Simulation summary

Crystal & Symmetry & System & measured & Method & Remark & Result \\
\hline
NbLa$_{3}$O$_{7}$ & Cmcm, No. 63 & - & - & LDA & - & harmonic mean of the directional hole effective masses 2.058 m_0 \\
Ga$_{2}$Co$_{3}$Er & P6/mmm, No. 191 & - & - & PBE & - & enthalpy of formation -0.37 eV/atom \\
Pd$_{2}$Pt$_{4}$GeSi$_{2}$ & Immm, No. 71 & +3% uniaxial strain along [010] & - & r²SCAN & - & longest center-to-vertex distance in the Ge coordination polyhedron 2.568 Å; average lateral strain -1.221 % \\
NaLaZr2O6 & P4/mmm & at 12 GPa & - & PBE & doubtful & harmonic mean of the directional hole effective masses 1.426 m_0 \\
chalcopyrite copper indium diselenide & I$\bar{4}$2d, No. 122 & - & - & PBEsol & - & lowest zone-center optical phonon frequency (negative if imaginary) 56.37 cm^-1 \\
BaSrZn2Ge2 & P-6m2 & - & - & MACE-MPA-0 (machine-learned potential) & - & enthalpy of formation -0.51 eV/atom \\
thallium chloride & Fm$\bar{3}$m, No. 225 & - & TlCl (Pm-3m): shear modulus = 9.2 GPa, Young's modulus = 24 GPa & AM05 & - & isotropic shear modulus μ (Hill approximation) 9.16 GPa; VRH Young's modulus 24.50 GPa; elastic stiffness coefficient c$_{11}$ 53.18 GPa; elastic stiffness coefficient c$_{12}$ 10.97 GPa; elastic stiffness coefficient c$_{44}$ 4.83 GPa \\
Zn6SSe3Te2 & P3m1 & - & - & PET-OMat-S+D3(BJ) (machine-learned potential) & - & elastic stiffness coefficient c$_{44}$ 19.02 GPa; Voigt-Reuss-Hill Poisson ratio ν$_{VRH}$ 0.318; polycrystalline longitudinal sound velocity 4.132 km s⁻¹; transverse sound velocity v$_{t}$ of the polycrystalline aggregate 2.133 km s⁻¹; Debye temperature from elastic wave velocities 246.7 K \\